Computed values

An O atom (bonded to 2 Ga and 1 Zn; 3.22 Å from the defect) at interstitial H (charge -1; as H on metal; nearest metals In at 1.8 Å, In at 2.3 Å, Ga at 3.2 Å, Zn at 3.5 Å and Ga at 3.5 Å) in amorphous InGaZnO4 of low density (5.53 g/cm³) was studied in r²SCAN (remark: not checked against measurements; a learned potential made the glass; usually not the lowest form at this charge; without the cell's charged background, about 0.2 eV higher per unit of positive charge; with the core hole its sign may differ), where its initial-state ΔBE(O 1s) vs. the O mean in the defect-free film equals 0.00 eV and its O 1s binding energy shift in the initial-state approximation, relative to the same atom without the defect equals -0.09 eV.